{"formula": "hydroxylated (-111) surface of monoclinic HfO2 with 2.3 terminal and 2.3 bridging OH groups per nm²", "case": "surface Hf atom (bonded to 6 O, and to Cl of the adsorbate; 2.0 Å below the adsorbate-free surface's top heavy atom; one of 3 alike) beside the adsorbed product of the step O-H* + MoOCl4 → O-MoOCl3* + HCl, areal coverage of 0.76 per square nanometer", "xc": "r2SCAN+rVV10", "remark": "the product may have lower forms", "shortest Hf–O bond [angstrom]": 2.01, "Hf-O bond length (max) [angstrom]": 2.18, "Hf–Cl(ads) bond length [angstrom]": 2.70}